DFT results

Task: estimate the DFT-LDA result for Ni2WMoTi4 (P4/mmm).
Answer: average DOS within approximately ±0.2 eV of the Fermi level 0.959 states/eV per atom